DFT results

Cu Σ5(210) grain boundary with substitutional S at the tight site by PET-MAD (a learned potential) -> grain boundary segregation energy per defect -1.02 eV, grain boundary excess volume 1.28 Å
Σ3(112) grain boundary in Cu, second form, with C in hole 1 and C in hole 3 by PET-MAD (a learned potential) -> grain boundary segregation energy per defect -0.619 eV, E_GB 0.411 J m⁻², grain boundary excess volume 0.468 Å